With PBEsol on HSE06 geometries, we obtain for a S–Nb defect pair (S_O–Nb_Hf) in monoclinic hafnium dioxide (P2₁/c, monoclinic) (charge -1, spin 1, on the O site with 3 Hf at a mean 2.08 Å, about C1 symmetry, nucleus: Nb with 6 O at 2.16 to 2.25 Å and 1 S at 2.34 Å, part of the defect and with the most spin) (remark: not checked against measurements) an eQV_zz/h of the ⁹³Nb nucleus of 65.7 MHz.